First-principles data

r2SCAN+rVV10 predicts that K₂MgSe₄Zn₂ in #12 has an RMS atomic displacement (Zn, a axis, 298 K) of 0.121 Å, an rms displacement of Zn along the b axis at 298 K of 0.118 Å, a u_rms,∥c(Zn, 298 K) of 0.145 Å, an RMS atomic displacement (Se, a axis, 298 K) of 0.117 Å, an rms displacement of Se along the b axis at 298 K of 0.107 Å and a u_rms,∥c(Se, 298 K) of 0.112 Å.

r2SCAN+rVV10 gives AsGeTe₃ in #162 a u_rms,∥c(Ge, 298 K) of 0.148 Å, a √⟨u_⊥c²⟩ of Ge at 298 K of 0.124 Å, a u_rms,∥c(As, 298 K) of 0.184 Å, a √⟨u_⊥c²⟩ of As at 298 K of 0.153 Å, a u_rms,∥c(Te, 298 K) of 0.146 Å and a √⟨u_⊥c²⟩ of Te at 298 K of 0.134 Å.

r2SCAN+U+rVV10 gives CoMn₅O₁₂ in #12 an RMS atomic displacement (O, a axis, 298 K) of 0.068 Å, an rms displacement of O along the b axis at 298 K of 0.068 Å and a u_rms,∥c(O, 298 K) of 0.087 Å.

r2SCAN meta-GGA predicts that BaGaOP in #156 has a u_rms,∥c(O, 298 K) of 0.095 Å and a √⟨u_⊥c²⟩ of O at 298 K of 0.120 Å.

r2SCAN+U predicts that B₂FeGeO₆ in #2 has an RMS atomic displacement (Fe, a axis, 298 K) of 0.069 Å, an rms displacement of Fe along the b axis at 298 K of 0.070 Å, a u_rms,∥c(Fe, 298 K) of 0.069 Å, an RMS atomic displacement (Ge, a axis, 298 K) of 0.053 Å, an rms displacement of Ge along the b axis at 298 K of 0.053 Å and a u_rms,∥c(Ge, 298 K) of 0.059 Å.

r2SCAN+rVV10 gives K₂MgSe₆Zr₂ in #12 an RMS atomic displacement (Zr, a axis, 298 K) of 0.102 Å, an rms displacement of Zr along the b axis at 298 K of 0.103 Å, a u_rms,∥c(Zr, 298 K) of 0.117 Å, an RMS atomic displacement (Se, a axis, 298 K) of 0.102 Å, an rms displacement of Se along the b axis at 298 K of 0.100 Å and a u_rms,∥c(Se, 298 K) of 0.107 Å.

r2SCAN meta-GGA predicts that double perovskite LiNd₂O₆Os has an RMS atomic displacement (Li, a axis, 298 K) of 0.123 Å, an rms displacement of Li along the b axis at 298 K of 0.135 Å, a u_rms,∥c(Li, 298 K) of 0.109 Å, an RMS atomic displacement (Nd, a axis, 298 K) of 0.077 Å, an rms displacement of Nd along the b axis at 298 K of 0.072 Å and a u_rms,∥c(Nd, 298 K) of 0.072 Å.

r2SCAN meta-GGA predicts that Al₂B₂CaO₇ in #167 has a u_rms,∥c(Ca, 298 K) of 0.089 Å, a √⟨u_⊥c²⟩ of Ca at 298 K of 0.088 Å, a u_rms,∥c(Al, 298 K) of 0.080 Å, a √⟨u_⊥c²⟩ of Al at 298 K of 0.075 Å, a u_rms,∥c(B, 298 K) of 0.093 Å and a √⟨u_⊥c²⟩ of B at 298 K of 0.074 Å.

r2SCAN+rVV10 predicts that beta-BiCsS₂ has an RMS atomic displacement (Cs, a axis, 298 K) of 0.175 Å, an rms displacement of Cs along the b axis at 298 K of 0.155 Å, a u_rms,∥c(Cs, 298 K) of 0.190 Å, an RMS atomic displacement (Bi, a axis, 298 K) of 0.149 Å, an rms displacement of Bi along the b axis at 298 K of 0.144 Å and a u_rms,∥c(Bi, 298 K) of 0.144 Å.

r2SCAN+U predicts that FeO₂₀Ru₄Sr₁₀ in #87 has a u_rms,∥c(Sr, 298 K) of 0.067 Å, a √⟨u_⊥c²⟩ of Sr at 298 K of 0.087 Å, a u_rms,∥c(Fe, 298 K) of 0.071 Å, a √⟨u_⊥c²⟩ of Fe at 298 K of 0.059 Å, a u_rms,∥c(Ru, 298 K) of 0.059 Å and a √⟨u_⊥c²⟩ of Ru at 298 K of 0.050 Å.

r2SCAN meta-GGA predicts that scheelite-type yttrium vanadate has a u_rms,∥c(Y, 298 K) of 0.064 Å, a √⟨u_⊥c²⟩ of Y at 298 K of 0.068 Å, a u_rms,∥c(V, 298 K) of 0.070 Å, a √⟨u_⊥c²⟩ of V at 298 K of 0.059 Å, a u_rms,∥c(O, 298 K) of 0.083 Å and a √⟨u_⊥c²⟩ of O at 298 K of 0.083 Å.

r2SCAN meta-GGA gives YO in R-3m a u_rms,∥c(Y, 298 K) of 0.075 Å, a √⟨u_⊥c²⟩ of Y at 298 K of 0.074 Å, a u_rms,∥c(O, 298 K) of 0.072 Å and a √⟨u_⊥c²⟩ of O at 298 K of 0.084 Å.